C$_{10}$H$_6$S$_2$ (P$\bar{1}$), at 3 GPa by r2SCAN+D3(BJ) => calculated band gap 2.23 eV
Rb$_3$RhH$_6$ (Fm$\bar{3}$m), at 1.5 GPa by PBEsol+DMFT => calculated band gap 3.46 eV
CsPo (Pbam) by r2SCAN+SOC => calculated band gap 0.67 eV
AlGaS$_2$Se (Cmc2$_1$) by DD-r2SCANH => calculated band gap 3.62 eV
NbVO$_5$ (P4/nmm) by DFT-HSE06 => calculated band gap 3.13 eV
Zn2InAs2 (I4/mmm) by DFT-r2SCAN => calculated band gap 0.00 eV
Sr$_3$Al$_3$Si$_2$SbO$_{14}$ (P321), (0001) plane strained biaxially by +1.5%, remaining dimensions unchanged by DFT-HSE06 => calculated band gap 5.81 eV
C11b Cr$_2$Al (I4/mmm), uniaxial [100] strain of +1% by HSE12 => calculated band gap 0.00 eV